{"formula": "PdTl2Br2Cl4 (100) surface", "sg": "#139", "case": "film thickness 6.9 Å", "xc": "HSE06", "computed band gap [eV]": 1.92}
{"formula": "CrRu2", "sg": "C2/m", "case": "(100) surface, 9.3 Å film", "xc": "v2-sregTM", "computed band gap [eV]": 0.00}
{"formula": "In3Bi3SeS7", "sg": "Cm", "xc": "PBEsol", "computed band gap [eV]": 0.00}
{"formula": "BaVNiP2", "sg": "#119", "xc": "HSE06", "computed band gap [eV]": 0.00}
{"formula": "WRhPt", "sg": "#44", "xc": "HSE12s", "computed band gap [eV]": 0.00}
{"formula": "V3CrMoAl", "sg": "#139", "xc": "AM05", "computed band gap [eV]": 0.00}
{"formula": "CaIrP", "sg": "#109", "xc": "vdW-DF2", "computed band gap [eV]": 0.00}
{"formula": "In2Sn2BiSb", "sg": "P-4m2", "xc": "HSEsol", "computed band gap [eV]": 0.00}